DFT results

When the (100) face of SrZn2AlSi (I4mm) (10.6-Å-thick slab) is calculated with DFT (LDA), the E_vac − E_F is 3.74 eV. We ran DFT (r2SCAN) on a neutral Vac_Hf center (site 1 of 2) in Hf2TiMo3N6 (P1) (supercell size: 36 atoms, reference: pure elements) and found that its defect formation enthalpy ΔH_f is 3.91 eV.